An O atom (bonded to 3 In and 1 Zn at 2.03 to 2.19 Å) in indium zinc oxide (amorphous, 2 In per 1 Zn) (quenched sample no. 6, free of defects) was studied in r2SCAN with semicore states (remark: such values missed their lab check; a learned potential made the glass), where its ¹⁷O quadrupolar coupling constant C_Q equals 1.22 MHz. Within r2SCAN with semicore states, an O atom (bonded to 1 In and 2 Ga at 1.84 to 2.33 Å) in amorphous In-Ga oxide (In:Ga = 1:5) (defect-free, quenched sample 3) (remark: such values missed their lab check; a learned potential made the glass) is found to have a ¹⁷O quadrupolar coupling constant C_Q of 5.46 MHz. Within r2SCAN, an O atom (bonded to 3 Ga; 2.93 Å from the defect) at an O vacancy (charge +2; the missing O was bonded to 3 Ga; nearest metals Ga at 1.9 Å, Ga at 1.9 Å, Ga at 2.1 Å, Ga at 3.2 Å and Zn at 3.5 Å) in gallium zinc oxide (amorphous, 2 Ga per 1 Zn) (remark: such values missed their lab check; a learned potential made the glass; includes a lasting rearrangement of the glass) is found to have a ¹⁷O quadrupolar coupling constant C_Q of 5.99 MHz and an electric-field-gradient (EFG) asymmetry η of 0.11. Within r2SCAN, an O atom (bonded to 2 In and 1 Ga; 3.91 Å from the defect) at an O vacancy (charge 0; the missing O was bonded to 3 In and 1 Ga; nearest metals Ga at 1.6 Å, In at 1.8 Å, In at 2.6 Å, In at 2.7 Å and Ga at 3.2 Å) in non-crystalline In–Ga–Zn oxide with [In]:[Ga]:[Zn] = 1:4:1 (remark: such values missed their lab check; a learned potential made the glass) is found to have a ¹⁷O quadrupolar coupling constant C_Q of 3.73 MHz and an electric-field-gradient (EFG) asymmetry η of 0.32. Within r2SCAN, an O atom (bonded to 3 In and 1 Ga; 3.25 Å from the defect) at an O vacancy (charge 0; the missing O was bonded to 2 In and 1 Ga; nearest metals Ga at 1.5 Å, In at 1.9 Å, In at 2.4 Å, In at 3.2 Å and Ga at 3.3 Å) in indium gallium oxide (amorphous, 2 In per 1 Ga) (remark: such values missed their lab check; a learned potential made the glass; the sign means little, as η is near 1) is found to have a ¹⁷O quadrupolar coupling constant C_Q of 2.81 MHz and an electric-field-gradient (EFG) asymmetry η of 0.96. An O atom (bonded to 3 Ga; 3.33 Å from the defect) at an O vacancy (charge +2; the missing O was bonded to 3 Ga; nearest metals Ga at 1.6 Å, Ga at 2.1 Å, Ga at 2.2 Å, Ga at 3.1 Å and Ga at 3.3 Å) in amorphous Ga2O3 was studied in HSE06 on r2SCAN geometries (remark: such values missed their lab check; a learned potential made the glass; includes a lasting rearrangement of the glass), where its ¹⁷O quadrupolar coupling constant C_Q equals 6.31 MHz. Within LAK on r2SCAN geometries, an O atom (bonded to 1 In and 3 Zn; 2.47 Å from the defect) at an O vacancy holding one H (charge +1; as H on metal; the missing O was bonded to 1 Ga and 2 Zn; nearest metals Ga at 1.8 Å, Zn at 1.9 Å, Zn at 2.1 Å, Zn at 2.9 Å and Ga at 3.3 Å) in non-crystalline In–Ga–Zn oxide with [In]:[Ga]:[Zn] = 2:1:3 (remark: such values missed their lab check; a learned potential made the glass) is found to have a ¹⁷O quadrupolar coupling constant C_Q of 1.52 MHz. Within HSE06 on r2SCAN geometries, an O atom (bonded to 1 Ga and 3 Zn; 2.84 Å from the defect) at interstitial H (charge -1; as a hydroxyl; nearest metals Zn at 2.4 Å, Zn at 2.5 Å, Ga at 2.6 Å, Ga at 2.7 Å and Zn at 2.7 Å) in gallium zinc oxide (amorphous, 1 Ga per 1 Zn) (remark: such values missed their lab check; a learned potential made the glass; metals trap two of the electrons; includes a lasting rearrangement of the glass) is found to have a ¹⁷O quadrupolar coupling constant C_Q of -2.56 MHz. Within LAK on r2SCAN geometries, an O atom (bonded to 4 Ga at 1.88 to 2.14 Å) in gallium zinc oxide (amorphous, 5 Ga per 1 Zn) (quenched sample no. 7, free of defects) (remark: such values missed their lab check; a learned potential made the glass) is found to have a ¹⁷O quadrupolar coupling constant C_Q of -1.73 MHz. An O atom (bonded to 3 In and 1 Ga at 1.87 to 2.39 Å) in non-crystalline In–Ga–Zn oxide with [In]:[Ga]:[Zn] = 5:1:6 (quenched sample no. 7, free of defects) was studied in LAK on r2SCAN geometries (remark: such values missed their lab check; a learned potential made the glass), where its ¹⁷O quadrupolar coupling constant C_Q equals 2.55 MHz. An O atom (bonded to 3 In; 3.09 Å from the defect) at interstitial H (charge +1; as a hydroxyl; nearest metals Ga at 2.4 Å, In at 2.6 Å, Ga at 2.7 Å, Ga at 2.7 Å and In at 3.2 Å) in non-crystalline In–Ga–Zn oxide with [In]:[Ga]:[Zn] = 3:2:1 was studied in LAK on r2SCAN geometries (remark: such values missed their lab check; a learned potential made the glass), where its ¹⁷O quadrupolar coupling constant C_Q equals 5.19 MHz. Within r2SCAN, an O atom (bonded to 1 In, 1 Ga and 1 Zn; 3.72 Å from the defect) at an O vacancy holding one H (charge +1; as H on metal; the missing O was bonded to 1 In and 2 Ga; nearest metals Ga at 1.6 Å, Ga at 2.8 Å, In at 2.8 Å, In at 2.9 Å and Zn at 3.2 Å) in amorphous In-Ga-Zn oxide (In:Ga:Zn = 1:2:1) (remark: such values missed their lab check; a learned potential made the glass) is found to have a ¹⁷O quadrupolar coupling constant C_Q of 4.85 MHz and an electric-field-gradient (EFG) asymmetry η of 0.37. An O atom (bonded to 1 In and 2 Ga; to 2 Ga without the defect; 2.63 Å from the defect) at interstitial H (charge -1; as H on metal; nearest metals Ga at 1.5 Å, Ga at 1.9 Å, Ga at 2.8 Å, In at 3.0 Å and Ga at 3.1 Å) in amorphous In-Ga oxide (In:Ga = 1:2) was studied in r2SCAN (remark: such values missed their lab check; a learned potential made the glass; usually not the lowest form at this charge; the sign means little, as η is near 1), where its ¹⁷O quadrupolar coupling constant C_Q equals 5.34 MHz and its electric-field-gradient (EFG) asymmetry η equals 0.92. Within LAK on r2SCAN geometries, an O atom (bonded to 4 Zn; 2.59 Å from the defect) at an O vacancy (charge 0; the missing O was bonded to 4 Zn; nearest metals Zn at 1.3 Å, Zn at 1.7 Å, Zn at 1.8 Å, Zn at 2.9 Å and Zn at 3.5 Å) in gallium zinc oxide (amorphous, 1 Ga per 5 Zn) (remark: such values missed their lab check; a learned potential made the glass) is found to have a ¹⁷O quadrupolar coupling constant C_Q of -1.78 MHz. An O atom (bonded to 2 Ga and 1 Zn; 3.47 Å from the defect) at interstitial H (charge -1; as a hydroxyl; nearest metals Ga at 2.4 Å, Zn at 2.4 Å, In at 2.7 Å, Ga at 3.0 Å and Ga at 3.0 Å) in non-crystalline In–Ga–Zn oxide with [In]:[Ga]:[Zn] = 1:3:2 was studied in r2SCAN (remark: such values missed their lab check; a learned potential made the glass; metals trap two of the electrons, and in HSE06 such forms are almost never as stable as charge +1), where its ¹⁷O quadrupolar coupling constant C_Q equals 6.06 MHz and its electric-field-gradient (EFG) asymmetry η equals 0.49. An O atom (bonded to 4 In; 2.99 Å from the defect) at an O vacancy (charge +2; the missing O was bonded to 3 In; nearest metals In at 2.4 Å, In at 2.5 Å, In at 3.0 Å, Zn at 3.1 Å and In at 3.2 Å) in non-crystalline In–Ga–Zn oxide with [In]:[Ga]:[Zn] = 3:1:1 was studied in r2SCAN (remark: such values missed their lab check; a learned potential made the glass), where its ¹⁷O quadrupolar coupling constant C_Q equals -3.33 MHz and its electric-field-gradient (EFG) asymmetry η equals 0.65.